Simulation summary

Within DFT-HSE06, ordered CuGa$_{0.5}$Al$_{0.5}$S$_2$ (P$\bar{4}$m2) is found to have a theoretical band gap of 2.16 eV.
K$_2$LiCrF$_6$ (P4/mmm) (transition: Néel) was studied in PBE force theorem, Monte Carlo, where its Néel temperature by the force theorem equals 82 K.